{"formula": "Mg2VN3", "sg": "C2/c", "xc": "DFT-r2SCAN", "distance to the convex hull [meV/atom]": 21, "cohesive energy per atom [eV/atom]": 4.88, "calculated density [g cm⁻³]": 3.52}
{"formula": "orthorhombic Ag2Rb3Cl5", "sg": "#71", "xc": "DFT-HSE06", "calculated smallest direct gap [eV]": 4.40, "calculated Eg^SOC [eV]": 3.63}